{"compound": "InP", "system": "Ge dopant on a P site (Ge_P), charge 0, spin 1/2, about C1 symmetry, nucleus: P with 4 In at 2.56 to 2.58 Å, 4.19 Å from the atom with the most spin", "method": "hybrid DFT (HSE06)", "remark": "sensitive to the k-mesh; the isotropic part lacks core polarization", "smallest-magnitude principal value of the ³¹P hyperfine tensor [MHz]": 6.50, "³¹P A-tensor principal component of second-largest magnitude [MHz]": 8.50, "largest-magnitude principal value of the ³¹P hyperfine tensor [MHz]": 90.0}
{"compound": "GaP", "system": "Si–vacancy complex (Si_Ga–V_P), charge -1, spin 1/2, about C1 symmetry, nucleus: P with 4 Ga at 2.35 to 2.40 Å, 2.4 Å from the atom with the most spin, mean of 2 alike", "method": "hybrid DFT (HSE06)", "remark": "a lower, rearranged state exists; the isotropic part lacks core polarization", "smallest-magnitude principal value of the ³¹P hyperfine tensor [MHz]": 86.9, "³¹P A-tensor principal component of second-largest magnitude [MHz]": 89.1, "largest-magnitude principal value of the ³¹P hyperfine tensor [MHz]": 124}